First-principles data

When unstrained BaTiO3 (P4mm) is measured, the electron mass is 6.5 m_e.
Q: What does GGA-PBE give for rhombohedral BaTiO3 (R3m) (-1.6% biaxial strain in the (10-10) plane)?
A: The electron effective mass m* is 0.83 m_e.

Task: estimate the LDA result for Hg6O7Si2 (#12) (uniaxial strain ε = +0.8% along [100]).
Answer: electron effective mass m* 0.65 m_e

Task: estimate the PBE+D3(BJ) result for Mo3S6Se2W (#6) (uniaxial strain ε = -1% along [010]) (remark: doubtful).
Answer: electron effective mass m* 0.64 m_e

Q: What does r²SCAN give for Al2O6SrZr (#121) (lattice parameters set to BaAl2ZrO6 values) (remark: doubtful)?
A: The electron effective mass m* is 1.35 m_e.

Q: What does GGA-PBE give for AlGaIn2O6 (#187) (shear strain of +4.5% between the [0001] and [11-20] directions)?
A: The electron effective mass m* is 0.22 m_e.

Q: What does LDA give for Mo3S8W (#187) (uniaxial strain ε = -1.5% along [11-20]) (remark: doubtful)?
A: The electron effective mass m* is 0.56 m_e.

Q: What does GGA-PBEsol give for scandium oxide (#167)?
A: The electron effective mass m* is 1.68 m_e.

When unstrained WO3 (P21/c) is measured, the electron mass is 0.9 m_e (298 K, approximate value).
Task: estimate the GGA-PBE result for monoclinic tungsten trioxide (#14) (uniaxial strain ε = +0.8% along [001]) (remark: doubtful: the cells may differ in a second way, such as a distortion that only some of them made, so their differences needn't come from the stated change).
Answer: electron effective mass m* 0.39 m_e

Task: estimate the LAK result for Al2GaLuO6 (#146) (+2.4% (10-10) biaxial strain).
Answer: electron effective mass m* 0.38 m_e

Task: estimate the r²SCAN result for HfS4Sn (#164).
Answer: electron effective mass m* 0.47 m_e

Q: What does GGA-PBEsol give for cesium sodium yttrium fluoride (#225)?
A: The electron effective mass m* is 0.44 m_e.

Task: estimate the LDA result for Cl2CuLi (#166) (under 9 GPa pressure).
Answer: electron effective mass m* 0.39 m_e

Q: What does GGA-PBEsol give for ilmenite NaSbO3 (R-3) (-0.5% biaxial strain in the (0001) plane)?
A: The electron effective mass m* is 0.39 m_e.

Task: estimate the PBE+D2 result for O2SnZn (#99) (remark: doubtful).
Answer: electron effective mass m* 0.32 m_e

Q: What does GGA-PBEsol give for BiGe2SbTe5 (#156)?
A: The electron effective mass m* is 0.12 m_e.

Q: What does r²SCAN give for GaNb2O8Sc (#21) (remark: doubtful)?
A: The electron effective mass m* is 0.53 m_e.